DFT results

Task: estimate the r²SCAN+rVV10 result for tetrakis(tert-butoxo)hafnium adsorbed on a full inhibitor layer of bis(dimethylamino)dimethylsilane (bound by SiMe2(NMe2)2 → SiC6H17N2* + ½ H2; 1.9 per nm²), less one molecule per cell, on bare Ru(0001) surface (cell footprint 1.57 nm²).
Answer: minimum interatomic distance between H of the adsorbed molecule and Ru of the substrate surface 2.71 Å, Hf height of the precursor above the pristine layer's top heavy atom 2.0 Å and Q$_{Bader}$(adsorbate) -0.11 e